Calculated properties

Task: estimate the G0W0 with the Wannier-Mott model (from r2SCAN) result for tetragonal Be1 Cd1 O2 (I-42d, #122) (remark: with the binding by the Wannier-Mott model).
Answer: calculated optical energy gap from BSE on top of G0W0 3.25 eV and energy of the lowest-lying direct excitonic state at the G₀W₀+BSE level 3.36 eV

Q: What does DFT (r2SCAN) give for rhombohedral In1 Te1 Tm2 (R-3m, #166)?
A: The ρ is 8.54 g/cc, the formation energy ΔEcp relative to the most competing phases is 82 meV atom⁻¹ and the density of states at the Fermi level is 0.35 per eV per atom.